{"formula": "F_O defect in a-Ga-Zn-O (Ga/Zn = 1/1)", "case": "mean over sites", "xc": "HISS", "remark": "a learned potential made the glass; not checked against measurements", "Fermi level, counted upwards from the conduction band minimum, at which the ion takes two electrons and parts into a neutral O vacancy and a distant ion (charge +1) [eV]": -0.26}
{"formula": "bare Si(100) surface, p(2×2) buckled-dimer reconstruction", "case": "reaction Zr(NEtMe)4 → Zr(NEtMe)3* + NEtMe* (dissociative adsorption), 1.18 nm² cell", "xc": "RPBE//r²SCAN+rVV10", "remark": "r2SCAN+rVV10 missed its lab check on barriers; a higher saddle may lie on the way; crowded by its periodic images; the saddle covers only a later part of the step; the saddle covers only part of the step", "reverse barrier [eV]": 0.22}
{"formula": "[Cd(C2H3O2)(H2O)6]⁺(aq) + C2H3O2⁻(aq) ⇌ [Cd(C2H3O2)2(H2O)3](aq) + 3 H2O", "case": "ligand, in any protonation state: acetate", "xc": "PBE0-D3(BJ)/SMD//B3LYP-D4 with no outer waters", "remark": "the same calculation in ωB97M-V/SMD missed its lab check; the method's mean absolute error on like measurements is 10.0 log units", "log10 of the binding constant at 25 °C": 9.9}
{"formula": "cleavage of Si3H8* into SiH3SiHSiH3* and H* on the (111) face of Ni/Si-terminated NiSi predosed with 1.9 acac per square nanometre", "case": "1.54 nm² cell, acac: acetylacetonate", "xc": "RPBE//rev-vdW-DF2", "remark": "not checked against measurements; an adsorbed state may be short-lived", "reaction energy (each species adsorbed separately) [eV]": -0.80}
{"formula": "Ag in place of one Ti atom 0.8 Å below the Si/Ti-terminated TiSi(210) surface", "case": "axes b < c < a", "xc": "rev-vdW-DF2", "height of Ag above the clean surface's top atoms [Å]": -0.51, "displacement of Ag from the lattice site [Å]": 0.33, "distance from Ag to the nearest Si [Å]": 2.61, "distance from Ag to the nearest Ti [Å]": 3.16, "Bader charge of Ag [e]": -0.24, "largest displacement of a host atom [Å]": 0.13}
{"formula": "wurtzite gallium(III) nitride", "case": "As_N-Mn_Ga, charge 0, spin 2, about C3v symmetry, nucleus: Ga with 4 N at 1.92 to 1.99 Å, 2.8 Å from the atom with the most spin, mean of 3 alike", "xc": "PBEsol on HSE06 geometries", "quadrupole coupling eQVzz/h of ⁶⁹Ga [MHz]": 10.0, "net spin on the atom (in its Voronoi cell) [electrons]": 0.007}
{"formula": "F impurity in a Σ13 [001](510) symmetric tilt boundary of BCC W", "case": "interstitial, 1.3 solute atoms per nm²", "xc": "LAK + Landauer transport", "remark": "the same calculation in r2SCAN missed its lab check on pure metals' clean boundaries; may not be converged", "specific resistance added to the clean boundary's [fΩ m²]": 0.672, "specific resistance [fΩ m²]": 1.53, "mean electron reflection probability [%]": 54.3, "Landauer conductance per area [×10¹⁵ S/m²]": 0.3550}
{"formula": "amorphous In-Ga-Zn-O (In:Ga:Zn = 2:1:1)", "case": "O atom (bonded to 1 In and 2 Ga; to 2 In and 2 Ga without the defect; 2.29 Å from the defect) at interstitial H (charge -1; as a hydroxyl; nearest metals In at 2.4 Å, Ga at 2.5 Å, In at 2.8 Å, In at 2.8 Å and In at 3.2 Å)", "xc": "r2SCAN", "remark": "such values missed their lab check; a learned potential made the glass; it may ionize in a larger cell; metals trap two of the electrons, and in HSE06 such forms are almost never as stable as charge +1; includes a lasting rearrangement of the glass; the sign means little, as η is near 1", "quadrupole coupling C_Q of ¹⁷O [MHz]": -3.46, "field-gradient asymmetry η": 0.91}
{"formula": "Hf-doped GaN (P63mc, 1.39% of Ga sites substituted, 6.1×10²⁰ cm⁻³)", "case": "periodic array of neutral dopants, at the undoped r2SCAN lattice, no spin-orbit coupling", "xc": "r2SCAN", "remark": "the same calculation in HSE06 missed its lab check", "Fermi level above the valence band edge [eV]": 3.313, "rise of the absorption edge [eV]": 1.108, "optical effective mass of the electrons [m_e]": 0.374, "unscreened plasma energy [eV]": 1.50}
{"formula": "isolated Ag adatom at the A-type step (square microfacet) of Al(111)", "xc": "transition-state theory on r²SCAN+rVV10", "remark": "this method missed its lab check on barriers; only a scale, as the barrier is under 3 kT", "rate per path of hopping on the terrace (100 °C) [s⁻¹]": 8e+10, "rate per path of hopping on the terrace (250 °C) [s⁻¹]": 1.8e+11, "rate per path of hopping on the terrace (400 °C) [s⁻¹]": 2.8e+11}
{"formula": "MgZn3Se4", "sg": "P-43m, No. 215", "case": "point defect Ar_i, an ordered alloy, in the growth that favours it most, with chemical potentials relative to the elements of 0 eV for Ar", "xc": "r²SCAN with HSE06 band edges", "remark": "a lower state may be missing; not checked against measurements", "formation energy with Fermi level at valence band top (charge +1) [eV]": 2.91, "formation energy with Fermi level at valence band top (charge 0) [eV]": 3.45, "formation energy with Fermi level at valence band top (charge -1) [eV]": 6.59, "formation energy with Fermi level at valence band top (charge -2) [eV]": 9.53, "formation energy with Fermi level in mid gap [eV]": 3.45}
{"formula": "non-crystalline In-Zn oxide of metal composition In:Zn = 1:1", "case": "Zn atom (bonded to 5 O; 3.90 Å from the defect) at interstitial H (charge -1; as H on metal; nearest metals In at 1.8 Å, In at 1.9 Å, Zn at 2.9 Å, Zn at 3.0 Å and Zn at 3.2 Å)", "xc": "r2SCAN", "remark": "such values missed their lab check; a learned potential made the glass; usually not the lowest form at this charge", "quadrupole coupling C_Q of ⁶⁷Zn [MHz]": -20.8, "field-gradient asymmetry η": 0.54}